Calculated properties

- (001)-oriented BaTiO3/BaSnO3 perovskite superlattice, 1 and 1 cation planes in turn, stress-free, space group Amm2, pseudocubic axes a ≤ b: PBEsol (remark: not checked against measurements) mean Ti polar displacement along the a axis 0.143 angstrom, mean polar off-centring of titanium along the b axis 0.143 angstrom, mean Ti polar displacement along the c axis 0.000 angstrom, ionic polarization calculated from formal charges 15.2 μC/cm²
- TiO2:Lu,Ta (rutile, 1 Lu_Ti + 1 Ta_Ti in 16 f.u.), most stable ordering identified (Cm), optimized at zero stress, undistorted rutile axes labeled so that a ≤ b: LDA (remark: not checked against measurements; the rutile cell can't hold a distortion that may lower it; functionals disagree on how polar it is; undoped rutile TiO2 comes out much too soft; includes local shifts around the defects) mean Ti polar displacement along the a axis 0.006 angstrom, mean polar off-centring of titanium along the b axis 0.006 angstrom, mean Ti polar displacement along the c axis 0.006 angstrom
- 8-formula-unit SrTiO3 perovskite supercell with 4 Ca substituted for Sr and 4 Zr for Ti, SG P1, 1 SQS cell, unstressed, pc axes a ≤ b ≤ c: LDA (remark: not checked against measurements; the perovskite cell's tilts and polarity may come from its cation order; omits the quantum motion that keeps real SrTiO3 non-polar; includes local shifts around the defects) mean Ti polar displacement along the a axis 0.010 angstrom, mean polar off-centring of titanium along the b axis 0.038 angstrom, mean Ti polar displacement along the c axis 0.031 angstrom
- 8-formula-unit BaTiO3 perovskite supercell with 2 Sr substituted for Ba and 2 Hf for Ti, one fully relaxed SQS supercell, Cm symmetry, apc ≤ bpc ≤ cpc: LDA (remark: not checked against measurements; includes local shifts around the defects) mean Ti polar displacement along the a axis 0.049 angstrom, mean polar off-centring of titanium along the b axis 0.049 angstrom, mean Ti polar displacement along the c axis 0.151 angstrom
- anatase TiO2:In,Mo (2 In and 1 Mo at Ti sites, 16-formula-unit cell), relaxed to zero stress, lowest-energy configuration sampled, SG C2, axes as in ideal anatase, a ≤ b: PBEsol (remark: not checked against measurements; functionals disagree on whether it's polar; includes local shifts around the defects) mean Ti polar displacement along the a axis 0.009 angstrom, mean polar off-centring of titanium along the b axis 0.009 angstrom, mean Ti polar displacement along the c axis 0.000 angstrom
- rutile TiO2 with 1 Dy_Ti and 1 H_i per 16-f.u. cell, lowest-energy configuration found, relaxed to zero stress, space group P1, parent rutile axes with a ≤ b: LDA (remark: not checked against measurements; the rutile cell can't hold a distortion that may lower it; undoped rutile TiO2 comes out much too soft; includes local shifts around the defects) mean Ti polar displacement along the a axis 0.011 angstrom, mean polar off-centring of titanium along the b axis 0.019 angstrom, mean Ti polar displacement along the c axis 0.018 angstrom
- TiO2:Ta,Li (rutile, 3 Ta_Ti + 1 Li_Ti in 16 f.u.), most stable ordering identified (Cm), optimized at zero stress, undistorted rutile axes labeled so that a ≤ b: PBEsol (remark: not checked against measurements; the rutile cell can't hold a distortion that may lower it; functionals disagree on how polar it is; undoped rutile TiO2 comes out much too soft; includes local shifts around the defects) mean Ti polar displacement along the a axis 0.009 angstrom, mean polar off-centring of titanium along the b axis 0.009 angstrom, mean Ti polar displacement along the c axis 0.043 angstrom
- Ruddlesden-Popper Sr4Ti3O10 with Sr-site Ca substitution (x = 1/2 per formula unit), σ = 0, P1, ideal-RP-cell axes, a ≤ b: LDA (remark: not checked against measurements; includes local shifts around the defects) mean Ti polar displacement along the a axis 0.004 angstrom, mean polar off-centring of titanium along the b axis 0.019 angstrom, mean Ti polar displacement along the c axis 0.002 angstrom
- rutile TiO2 with 4 Sb for Ti and 1 Ti vacancy in 12 formula units, lowest arrangement found, stress-free, space group Pmm2, the ideal rutile cell's axes a ≤ b: LDA (remark: not checked against measurements; the rutile cell can't hold a distortion that may lower it; undoped rutile TiO2 comes out much too soft; includes local shifts around the defects) mean Ti polar displacement along the a axis 0.000 angstrom, mean polar off-centring of titanium along the b axis 0.000 angstrom, mean Ti polar displacement along the c axis 0.041 angstrom
- (001)-oriented SrTiO3/SrHfO3 perovskite superlattice, 2/2 period, free-standing, orthorhombic Pmc2_1, apc ≤ bpc: PBEsol (remark: not checked against measurements; omits the quantum motion that keeps real SrTiO3 non-polar) mean Ti polar displacement along the a axis 0.131 angstrom, mean polar off-centring of titanium along the b axis 0.131 angstrom, mean Ti polar displacement along the c axis 0.000 angstrom
- anatase TiO2/ZrO2 (001) superlattice, 5 + 1 cation monolayers per repeat, stress-free, C2, a ≤ b along the ideal anatase cell: r2SCAN+rVV10 (remark: not checked against measurements; functionals disagree on whether it's polar) mean Ti polar displacement along the a axis 0.007 angstrom, mean polar off-centring of titanium along the b axis 0.007 angstrom, mean Ti polar displacement along the c axis 0.000 angstrom
- (111)-oriented BaTiO3/CaTiO3 perovskite superlattice, 2/2 SL, zero-stress cell, space group 146 (R3), pseudocubic frame, a ≤ b ≤ c: LDA (remark: not checked against measurements) mean Ti polar displacement along the a axis 0.077 angstrom, mean polar off-centring of titanium along the b axis 0.077 angstrom, mean Ti polar displacement along the c axis 0.077 angstrom